Calculated properties

Formula  Space group  System  Method  Remark  Result
(100)-oriented Cu$_{3}$InSe$_{4}$ surface  I$\bar{4}$2m  14.0 Å film  DFT (PBEsol)  -  N(E) within ~0.2 eV of E$_{F}$ 0.615 states/eV per atom
(100)-oriented Sr$_{2}$Cu$_{3}$O$_{5}$ surface  Cmmm  7.8 Å film  hybrid DFT (HSE06)  -  N(E) within ~0.2 eV of E$_{F}$ 0.348 states/eV per atom
BaPt2Sb2  C2/m  (110) surface, 19.1 Å film  HSE03  -  N(E) within ~0.2 eV of E$_{F}$ 0.429 states/eV per atom
(100)-oriented AuSn$_{5}$P$_{4}$ surface  I4/mmm  7.8 Å film  hybrid DFT (HSE06)  -  N(E) within ~0.2 eV of E$_{F}$ 0.300 states/eV per atom
SrIrBN  P4/nmm  -  DFT (r2SCAN)  -  N(E) within ~0.2 eV of E$_{F}$ 0.384 states/eV per atom
(10$\bar{1}$1)-oriented YAlSi$_{2}$ surface  P$\bar{3}$m1  13.5 Å film  hybrid DFT (HSE06)  doubtful  N(E) within ~0.2 eV of E$_{F}$ 0.372 states/eV per atom
ZrTi$_{2}$Te$_{4}$  C2/m  -  GAM  -  N(E) within ~0.2 eV of E$_{F}$ 0.768 states/eV per atom
Ag$_{3}$In  I4/mmm  -  DFT (r2SCAN)  -  N(E) within ~0.2 eV of E$_{F}$ 0.307 states/eV per atom; mean carrier speed at the Fermi energy 12.09 10⁵ m/s
(100)-oriented Sr$_{2}$Cu$_{2}$Zn surface  Immm  8.5 Å film  DFT (LDA)  -  N(E) within ~0.2 eV of E$_{F}$ 0.634 states/eV per atom
(110)-oriented Ta$_{4}$NbMo$_{5}$ surface  P4/mmm  9.0 Å film  r²SCAN+SOC  doubtful  N(E) within ~0.2 eV of E$_{F}$ 0.731 states/eV per atom
(110)-oriented ThSi2-type yttrium disilicide surface  I4$_{1}$/amd  13.8 Å film  r²SCAN+SOC  -  N(E) within ~0.2 eV of E$_{F}$ 0.432 states/eV per atom
Ta$_{4}$Nb$_{5}$  P$\bar{3}$m1  -  hybrid DFT (HSE06)  -  N(E) within ~0.2 eV of E$_{F}$ 1.125 states/eV per atom
Ti4TaRu  C2/m  (010) surface, 4.5 Å film  r²SCAN+D3(BJ)+SOC  -  N(E) within ~0.2 eV of E$_{F}$ 1.463 states/eV per atom
(11$\bar{2}$0)-oriented SrCu$_{3}$ surface  R$\bar{3}$m  8.3 Å film  N12-SX  -  N(E) within ~0.2 eV of E$_{F}$ 0.355 states/eV per atom
AuZn$_{2}$Ga  -  (110)-oriented film, about 7 Å thick, with Hf for the outermost Au  DFT (r2SCAN)  -  N(E) within ~0.2 eV of E$_{F}$ 0.487 states/eV per atom
manganese mononitride (MnN)  I4/m  (110) surface plane, 15.8 Å film  hybrid DFT (HSE06)  -  N(E) within ~0.2 eV of E$_{F}$ 0.247 states/eV per atom
Fe3CoNi6  P21/m  (010) surface, 6.0 Å film  hybrid DFT (HSE06)  -  N(E) within ~0.2 eV of E$_{F}$ 0.217 states/eV per atom; DOS spin polarization near E$_{F}$ 27.58 %; maximum atom-resolved spin moment 3.420 μ_B
(110)-oriented TaAu$_{2}$Cu surface  P4mm  4.1 Å film  MS-PBEl  -  N(E) within ~0.2 eV of E$_{F}$ 0.795 states/eV per atom
(100)-oriented CaPt$_{2}$GeSi surface  P4/nmm  8.5 Å film  DFT (PBEsol)  -  N(E) within ~0.2 eV of E$_{F}$ 0.583 states/eV per atom
(110)-oriented MgZr$_{4}$Zn surface  P4/mmm  6.6 Å film  DFT (PBEsol)  -  N(E) within ~0.2 eV of E$_{F}$ 1.208 states/eV per atom
(100)-oriented CaNi$_{3}$Sb$_{2}$ surface  C2/m  7.1 Å film  DFT (LDA)  -  N(E) within ~0.2 eV of E$_{F}$ 0.848 states/eV per atom
(100)-oriented Ni$_{2}$AuZn surface  I$\bar{4}$m2  5.6 Å film  BLYP  -  N(E) within ~0.2 eV of E$_{F}$ 1.248 states/eV per atom
(100)-oriented CaMg$_{5}$Ag$_{2}$ surface  Immm  9.0 Å film  AM05  -  N(E) within ~0.2 eV of E$_{F}$ 0.589 states/eV per atom
(100)-oriented BaCuSi surface  P4/nmm  8.3 Å film  rVV10  doubtful  N(E) within ~0.2 eV of E$_{F}$ 0.454 states/eV per atom
(11$\bar{2}$0)-oriented Fe$_{4}$PtNi$_{3}$ surface  R3m  6.4 Å film  DFT (PBEsol)  -  N(E) within ~0.2 eV of E$_{F}$ 1.169 states/eV per atom; DOS spin polarization near E$_{F}$ -62.52 %
Rh4Ni  I4/m  (100) surface, 8.8 Å film  DFT (PBEsol)  -  N(E) within ~0.2 eV of E$_{F}$ 1.729 states/eV per atom
(010)-oriented In$_{4}$AsSb$_{3}$ surface  C2/m  4.2 Å film  DFT (PBEsol)  doubtful  N(E) within ~0.2 eV of E$_{F}$ 0.409 states/eV per atom
Ti3Ni  Cmcm  (001) surface, 4.1 Å film  DFT (LDA)  -  N(E) within ~0.2 eV of E$_{F}$ 1.549 states/eV per atom
ScNiAl$_{2}$  Cmcm  -  r²SCAN+rVV10  -  N(E) within ~0.2 eV of E$_{F}$ 0.385 states/eV per atom
(001)-oriented Pt$_{6}$Cu$_{5}$As surface  Immm  11.8 Å film  DFT (r2SCAN)  -  N(E) within ~0.2 eV of E$_{F}$ 0.486 states/eV per atom
(010)-oriented Ca$_{2}$Ga$_{3}$Al surface  Cm  4.5 Å film  DFT (LDA)  doubtful  N(E) within ~0.2 eV of E$_{F}$ 0.888 states/eV per atom
(001)-oriented TaSn surface  P2$_{1}$3  5.4 Å film  HSE03  -  N(E) within ~0.2 eV of E$_{F}$ 0.569 states/eV per atom